First-principles data

According to r2SCAN, In₅CuS₈ (space group P4̄2m) has a G-modulus of 19 GPa and a Young's modulus of 48 GPa. According to r2SCAN+rVV10, Mn2VO5 (space group Pnma) has a G-modulus of 49 GPa and a Young's modulus of 131 GPa. According to r2SCAN, olivine ZnTm₂S₄ has a G-modulus of 33 GPa and a Young's modulus of 87 GPa. According to r2SCAN, HgAc₂S₄ (space group C2/m) has a G-modulus of 16 GPa and a Young's modulus of 42 GPa.